crystal; space group; case; functional; remark; result; experiment
rhombohedral In₂B₅P₃As₄; #160; -; LDA; -; density of states within about 0.4 eV of the Fermi energy 0.226 states/eV per atom; -
calcite-type MgCO₃; -; under 5 GPa pressure; r²SCAN; -; "unit-cell parameter a 4.592 angstrom; lattice parameter c 14.58 angstrom; ρ_calc 3.155 g/cm3; mean nearest-neighbour (NN) spacing 1.441 angstrom; minimum distance from C to its nearest neighbors 1.286 angstrom; longest C bond length in the first coordination shell 1.286 angstrom"; MgCO3 (magnesite, R-3c) at ambient pressure: a = 4.633, c = 15.016 Å, density 3 g/cm³ (specific gravity)
wurtzite SiC; -; +2.4% isotropic strain within the (112̄0) plane; r²SCAN; -; εs 10.2; unstrained SiC (phase not stated): static permittivity 9.7 (298 K)
SrCaAu2Al2; P-3m1; -; r²SCAN; -; out-of-plane (c-axis) ρλ product 28.94 10⁻¹⁶ Ω m²; -
tetragonal ZrIrGa₅; #123; -; BEEF-vdW; -; V/N 17.7 Å3/atom; -
Na2TlAsSe4; I-42m; -; HSE06; -; ΔHf -0.63 eV atom⁻¹; -
anhydrous copper nitroprusside (FeCuC₅N₆O); -; -; HSE06; -; maximum local spin moment 0.797 Bohr magnetons; -
tetragonal Y₃Ag₂In; #123; -; LDA; -; density of states within about 0.2 eV of the Fermi energy 0.818 states/eV per atom; -
4H-ZnS; -; -; vdW-DF2; -; calculated Eg (direct) 1.569 eV; band gap 3.85 eV (4H)
tetragonal Ba₄PbO₅; #79; +2% isotropic strain within the (001) plane; evGW0@r²SCAN; -; calculated Eg (direct) 3.754 eV; -
monoclinic Cu₂CdSnSe₃S; #8; -; PBEsol; -; V/N 23.1 Å3/atom; -
AlSe; P63/mmc; -; PBEsol+D3(BJ); -; V/N 19.0 Å3/atom; -
triclinic Ga₂Si₂S₃O₃; #1; -; r²SCAN; -; εs 10.6; -
LaAg4In; Cmmm; -; SOGGA; -; density of states within about 0.2 eV of the Fermi energy 0.490 states/eV per atom; -
tetragonal TlInSeI₆; #82; -; GW (G0W0@HSE06); -; calculated Eg 2.15 eV; -
trigonal Be₂HgZnTe₄; #156; -; r²SCAN; without LO-TO splitting; top zone-centre optical mode 479 cm⁻¹; -
tetragonal InGaB₂N₄; #121; +1.6% isotropic strain within the (110) plane; HSE06; -; calculated Eg 2.97 eV; -
cubic YLaAl₄; #216; -; SOGGA; -; calculated Eg 0.00 eV; -
rhombohedral BeZnSeTe; #160; -; r²SCAN; -; ΔHf -0.60 eV atom⁻¹; -
trigonal CdF₂; #156; -; DD-r²SCANH; -; calculated Eg 7.31 eV; CdF2 (Fm-3m): band gap 8.0 eV (approximate value)
tetragonal MgPt₅As; #123; -; r²SCAN+D3(BJ); -; ΔHf -0.54 eV atom⁻¹; -
hexagonal SrNiP; #187; keeping the SrPtP lattice; PBEsol; doubtful; maximum local spin moment 0.000 Bohr magnetons; -
orthorhombic TiWCoPt; #47; -; r²SCAN+rVV10; -; V/N 13.9 Å3/atom; -
NaBiSe2; R-3m; on the lattice of NaErSe2; r²SCAN; without LO-TO splitting; top zone-centre optical mode 184 cm⁻¹; -